Relaxed structures from a DFT study of the aqueous cleavage of the Si-Si bond of SiF3-SiH2SiH3 (a cluster model of silicon) by HF2⁻; 3 further explicit waters

They can include metastable forms and fragments. Learned potentials proposed many of the starting structures.

The reactants' complex (5 F, 12 H, 3 O and 3 Si atoms, charge -1, singlet), relaxed in B3LYP-D4 in a continuum of water:
23
pbc="F F F"
F 0.308 -2.193 0.369
Si 0.753 -1.407 -0.96
F 1.249 -2.65 -1.884
F 2.166 -0.7 -0.66
Si -0.809 -0.226 -2.213
Si 0.254 1.699 -3.051
F 0.057 0.47 0.488
F -0.523 2.761 0.256
O 1.715 0.171 2.58
O -0.33 -1.259 3.917
O -2.081 -0.47 1.833
H -1.22 -1.095 -3.347
H -1.998 0.071 -1.384
H 0.925 1.344 -4.329
H -0.744 2.767 -3.316
H 1.275 2.202 -2.102
H -0.265 1.802 0.346
H 1.154 0.301 1.779
H 2.456 -0.374 2.276
H 0.46 -0.812 3.541
H -1.027 -1.064 3.253
H -1.328 -0.134 1.291
H -2.447 -1.203 1.317

The products' complex (5 F, 12 H, 3 O and 3 Si atoms, charge -1, singlet), relaxed in B3LYP-D4 in a continuum of water:
23
pbc="F F F"
F -3.032 0.262 -1.484
Si -1.769 -0.805 -1.208
F -2.449 -1.43 0.2
F -2.492 -2.027 -2.119
Si 2.247 1.018 -0.256
Si 0.83 2.889 -0.413
F -0.936 0.361 -0.26
F -0.895 -0.301 -2.559
O 0.419 -2.315 1.599
O -0.315 -2.005 -0.875
O -0.642 0.059 2.418
H 3.667 1.441 -0.403
H 2.109 0.355 1.065
H -0.102 2.967 0.74
H 1.651 4.133 -0.405
H 0.051 2.878 -1.676
H 0.033 0.692 2.708
H -0.053 -3.052 2.019
H -0.035 -2.142 0.094
H 0.487 -1.783 -1.376
H 1.964 0.021 -1.32
H -0.806 0.279 1.475
H 0.068 -1.495 2.034

An intermediate (5 F, 12 H, 3 O and 3 Si atoms, charge -1, singlet), relaxed in B3LYP-D4 in a continuum of water:
23
pbc="F F F"
F -0.887 -0.69 2.491
Si -0.971 -2.208 1.636
F 0.644 -2.394 1.883
F -1.026 -3.713 0.828
Si -1.826 -1.156 -0.275
Si -0.126 -1.127 -1.897
F -1.872 -2.816 2.867
F 2.696 0.895 0.79
O -0.427 2.704 -0.383
O 2.045 2.286 -1.528
O 0.588 1.452 1.777
H -2.291 0.236 -0.03
H -2.972 -1.926 -0.835
H -0.46 -0.237 -3.042
H 1.156 -0.663 -1.308
H 0.084 -2.502 -2.426
H 0.388 2.561 -0.925
H 0.098 1.895 1.031
H -1.125 2.2 -0.829
H 2.387 1.731 -0.796
H 0.057 0.666 2.034
H 2.058 1.709 -2.307
H 1.781 1.1 1.245

An intermediate (5 F, 12 H, 3 O and 3 Si atoms, charge -1, singlet), relaxed in B3LYP-D4 in a continuum of water:
23
pbc="F F F"
F 0.1 2.504 -0.046
Si -0.888 1.244 -0.707
F 0.593 0.363 -1.032
F -2.274 2.165 -0.299
Si -2.211 -0.602 -1.476
Si -1.047 -2.641 -1.395
F -0.784 1.982 -2.244
F -0.922 0.519 0.927
O 1.992 2.467 1.841
O 1.167 0.101 2.297
O 2.284 -1.138 0.374
H -3.455 -0.839 -0.67
H -2.716 -0.502 -2.887
H -0.477 -2.882 -0.037
H -1.866 -3.846 -1.722
H 0.106 -2.653 -2.342
H 1.695 -0.477 1.624
H 1.582 1.045 2.238
H 0.274 0.223 1.837
H 1.314 2.603 1.136
H 2.051 -2.079 0.32
H 1.796 3.125 2.526
H 1.687 -0.68 -0.265

An intermediate (5 F, 12 H, 3 O and 3 Si atoms, charge -1, singlet), relaxed in B3LYP-D4 in a continuum of water:
23
pbc="F F F"
F -1.058 1.185 -4.148
Si -0.68 0.519 -2.714
F -0.286 -0.919 -3.457
F 0.82 0.668 -2.111
Si 1.286 -1.066 2.128
Si 1.302 -2.569 0.304
F -1.105 1.997 -1.964
F -1.826 -0.228 -1.821
O -2.03 -0.063 1.101
O 1.359 2.13 1.364
O -1.044 2.259 0.653
H -0.14 -1.421 2.574
H 2.004 -1.948 3.14
H 0.286 -2.181 -0.723
H 2.607 -2.564 -0.434
H 1.036 -4.024 0.56
H -2.016 -0.441 0.204
H -1.446 1.341 0.898
H -1.393 -0.596 1.617
H -0.026 2.233 0.936
H -1.066 2.285 -0.339
H 1.465 1.155 1.629
H 1.951 2.249 0.603
